Calculated properties

Formula  Space group  Theory  Calculated band gap [eV]  measured
LiY$_{2}$I$_{3}$  I4/mmm, no. 139  r2SCAN+rVV10  0.71  -
SrAgCuTe$_{2}$  Pnma, no. 62  HSE06+D3  1.65  -
W$_{9}$TeO$_{30}$  P2$_{1}$/m, no. 11  hybrid DFT (HSE06)  2.22  -
ordered Mg$_{3.25}$Zn$_{1.75}$SbO$_{7}$F  I$\bar{4}$2m, no. 121  DFT (r2SCAN)  2.25  -
TaWAl$_{3}$Si  C222$_{1}$, no. 20  DFT (r2SCAN)  0.00  -
T2-MgAl$_{2}$C$_{2}$  -  hybrid DFT (HSE06)  2.50  -
zinc tin phosphide (ZnSnP$_{2}$)  Cm, no. 8  DD-RSH-CAM with spin-orbit coupling  1.22  ZnSnP2 (I-42d): band gap = 1.66 eV
ZnSc3Ga3O10  P2/m  hybrid DFT (HSE06)  4.51  -